First-principles data

When *CH₃NH₂ → *CH₂NH₂ + *H on RuAl(100) (Al-terminated) is calculated with harmonic transition-state theory on r²SCAN+rVV10//rev-vdW-DF2 (remark: the same calculation in rev-vdW-DF2 missed its lab check on barriers; the program warned about an electronic state), the log10 of the forward rate constant in s⁻¹ (200 °C) is -2.4, the log10 of the forward rate constant in s⁻¹ (300 °C) is 0.2 and the log10 of the forward rate constant in s⁻¹ (400 °C) is 2.0.